First-principles data

an O vacancy near the interface of orthorhombic HfO2(100) on amorphous Al2O3, 4.2 Å into the amorphous Al2O3 from interface 1, at a site bonded to 3 Al; r²SCAN (remark: one site in one model; shallow levels aren't counted; a lower structure may be missing); thermodynamically stable charge state at EF = E_VBM of orthorhombic HfO2 2 e; q_stable at EF = E_CBM of orthorhombic HfO2 0.00 e
an O vacancy near the interface of orthorhombic HfO2(100) on amorphous SiO2, 3.0 Å into the orthorhombic HfO2 from interface 1, at a site bonded to 4 Hf; HSE06 (remark: one site in one model; shallow levels aren't counted); thermodynamically stable charge state at EF = E_VBM of orthorhombic HfO2 2 e; q_stable at EF = E_CBM of orthorhombic HfO2 -2 e